formula & case & method & remark & result \\
\hline
Mo at the coincidence interface of Rh(111) with Si-terminated 3C-SiC(111) & one solute atom per 0.75 nm², matched at 4:3 surface cells, rotated by 30°, SiC strained by 0.7% and 0.7% & r²SCAN & this method missed its lab check; an idealized interface, with no sites tried inside the SiC; the conductor would break within itself first; includes a transfer of charge that parted faces wouldn't have & Rice-Wang ΔW$_{sep}$ per solute, solute retained on the cleaved SiC surface (< 0 embrittling) 2.36 eV; change in work of separation per unit area, solute on the SiC fracture surface 0.50 J/m² \\
Cr at the Rh(111)/β-Si$_3$N$_4$(0001) coincidence interface & Γ = 1/1.56 atoms/nm², 25:3 interface supercell, twisted by 30°, Si$_3$N$_4$ lattice strained 2% and 2% & PBEsol & the same calculation in r2SCAN missed its lab check; an idealized interface, with no sites tried inside the Si3N4; the fracture surfaces are metastable; includes a transfer of charge that parted faces wouldn't have & Rice-Wang ΔW$_{sep}$ per solute, solute retained on the cleaved Si$_3$N$_4$ surface (< 0 embrittling) 1.06 eV \\
Zn segregated at the Σ3 (111)[1-10] symmetric tilt grain boundary in fcc Ir & one solute per 0.77 nm² of boundary area & r²SCAN & only its sign was checked against measurements & change in Griffith work of interfacial separation per solute atom (Rice-Wang, negative if embrittling), solute at the energetically preferred site on either fracture surface -0.42 eV; ΔW$_{sep}$ (solute at its lowest-energy fracture-surface site) -0.09 J/m² \\
Ta substituting for Si at the Σ5 (310)[001] symmetric tilt grain boundary in fluorite CoSi2 & one solute atom per 0.89 nm² & PBEsol & not checked against measurements; the fracture surfaces are metastable & change in Griffith work of interfacial separation per solute atom (Rice-Wang, negative if embrittling), solute at the energetically preferred site on either fracture surface -0.47 eV \\
substitutional Mn on the Al sublattice at the Σ9 (221)/[1-10] STGB in CsCl-type NiAl & one solute per 0.74 nm² of boundary area & r²SCAN & not checked against measurements; the cut leaves faces that lie above the crystal's plain ones & change in Griffith work of interfacial separation per solute atom (Rice-Wang, negative if embrittling), solute at the energetically preferred site on either fracture surface -0.12 eV; ΔW$_{sep}$ (solute at its lowest-energy fracture-surface site) -0.03 J/m²; surface segregation energy from a substitutional site in bulk NiAl, solute at its most stable site on either fracture surface (negative if bound) -0.29 eV \\
V-segregated Cu(111)/Ru(0001) coincidence interface & areal solute density 1/0.72 nm⁻², commensurate 13:12 surface cells, θ = 16.1°, ε(Ru) = -2.7%, -2.7% & r²SCAN & this method missed its lab check; an idealized interface, with no sites tried inside the Ru; the conductor would break within itself first & change in Griffith work of interfacial separation per solute atom (Rice-Wang, negative if embrittling), solute on the ruthenium fracture surface 0.39 eV; W$_{sep}$(segregated) − W$_{sep}$(clean), solute on the Ru free surface 0.09 J/m² \\
Sb-doped Σ9 (221)[1-10] symmetric tilt grain boundary in bcc Mo & one solute per 0.89 nm² of boundary area & r²SCAN & only its sign was checked against measurements & free-surface minus interface segregation energy per solute atom (Rice-Wang, negative = embrittling), with the solute at its as-cleaved surface site -1.59 eV; ΔW$_{sep}$ per unit area, no solute redistribution after cleavage -0.29 J/m² \\
Mn-segregated Mo(110)/Ru(0001) coincidence interface & areal solute density 1/1.05 nm⁻², commensurate 15:16 surface cells, θ = 24.7°, ε(Ru) = 3%, 0.9% & RPBE & the same calculation in r2SCAN missed its lab check; an idealized interface, with no sites tried inside the Ru & change in Griffith work of interfacial separation per solute atom (Rice-Wang, negative if embrittling), solute on the ruthenium fracture surface 0.12 eV \\
B interstitial at the coincidence-lattice interface between tetragonal-phase MoSi$_2$(110) and Ru(0001) & areal solute density 1/1.24 nm⁻², commensurate 7:19 surface cells, θ = 4.2°, ε(Ru) = 1.6%, 1.3% & RPBE & the same calculation in r2SCAN missed its lab check; an idealized interface, with no sites tried inside the Ru; the conductor would break within itself first & change in Griffith work of interfacial separation per solute atom (Rice-Wang, negative if embrittling), solute on the ruthenium fracture surface -0.48 eV \\
Cu incorporated on an interfacial Al lattice site in a commensurate NiAl(110)/Ru(0001) heterostructure & areal solute density 1/0.93 nm⁻², commensurate 8:15 surface cells, θ = 30°, ε(Ru) = -0.2%, -2.2% & r²SCAN & this method missed its lab check; an idealized interface, with no sites tried inside the Ru; the conductor would break within itself first & Rice-Wang ΔW$_{sep}$ per solute, solute retained on the cleaved NiAl surface (< 0 embrittling) 0.22 eV; change in work of separation per unit area, solute on the NiAl fracture surface 0.04 J/m² \\
S substituting for Ir at the coincidence interface of IrAl(110) with Ta-terminated WC-type TaN(0001) & one solute atom per 1.14 nm², matched at 9:16 surface cells, rotated by 5.9°, TaN strained by -0.4% and -4.2% & RPBE & the same calculation in r2SCAN missed its lab check; an idealized interface, with no sites tried inside the TaN; the conductor would break within itself first & Rice-Wang ΔW$_{sep}$ per solute, solute retained on the cleaved IrAl surface (< 0 embrittling) -1.51 eV \\
Nb at the Mo(110)/TaN(0001) coincidence interface with N-terminated WC-type TaN & Γ = 1/1.05 atoms/nm², 15:14 interface supercell, twisted by 0.4°, TaN lattice strained 1.4% and -0.7% & r²SCAN & this method missed its lab check; an idealized interface, with no sites tried inside the TaN; the fracture surfaces are metastable & change in Griffith work of interfacial separation per solute atom (Rice-Wang, negative if embrittling), solute on the molybdenum fracture surface 0.46 eV; W$_{sep}$(segregated) − W$_{sep}$(clean), solute on the Mo free surface 0.07 J/m² \\
In at the coincidence interface of Mo(110) with Ti-terminated TiN(111) & one solute atom per 0.98 nm², matched at 14:13 surface cells, rotated by 0.8°, TiN strained by 0.2% and -2.7% & RPBE & the same calculation in r2SCAN missed its lab check; an idealized interface, with no sites tried inside the TiN & Rice-Wang ΔW$_{sep}$ per solute, solute retained on the cleaved TiN surface (< 0 embrittling) -1.14 eV \\
Cu-for-Si substitution at the Ti(0001)/Si-terminated CoSi$_2$(111) CSL interface & areal solute density 1/0.86 nm⁻², commensurate 7:12 surface cells, θ = 10.9°, ε(Ti) = -2.2%, -2.2% & r²SCAN & this method missed its lab check; an idealized interface, with no sites tried inside the Ti; the partner has distorted; the host has moments that may be an artifact; the interface was relaxed in a higher electronic state; the conductor would break within itself first & change in Griffith work of interfacial separation per solute atom (Rice-Wang, negative if embrittling), solute on the titanium fracture surface 0.38 eV; W$_{sep}$(segregated) − W$_{sep}$(clean), solute on the Ti free surface 0.07 J/m² \\
W substituting for Si at the coherent interface of C54 TiSi2(001) with O-terminated α-quartz SiO2(0001) & one solute atom per 0.59 nm², matched at 1:1 surface cells, rotated by 0.1°, SiO2 strained by -2.9% and -3.4%, with a the shortest axis and c the longest & r²SCAN & this method missed its lab check; an idealized interface, with no sites tried inside the SiO2; may not be fully relaxed; may depend strongly on the coverage; the host has moments that may be an artifact; the conductor would break within itself first; the fracture surfaces are metastable; the bare oxygen-rich face may have a lower form & Rice-Wang ΔW$_{sep}$ per solute, solute retained on the cleaved TiSi$_2$ surface (< 0 embrittling) -0.39 eV; change in work of separation per unit area, solute on the TiSi$_2$ fracture surface -0.11 J/m² \\
Ni in place of Si at the coincidence-lattice heterointerface of C54 TiSi$_2$(001) and a graphene bilayer & 1 solute per 0.59 nm², 1:4 surface-cell match, 0.1° rotation, graphene strained -2.8% and -3.4%, a < b < c setting & rev-vdW-DF2 & the same calculation in r2SCAN missed its lab check; an idealized interface, with no sites tried inside the graphene; the fracture surfaces are metastable & Rice-Wang ΔW$_{sep}$ per solute, solute retained on the cleaved TiSi$_2$ surface (< 0 embrittling) 0.11 eV \\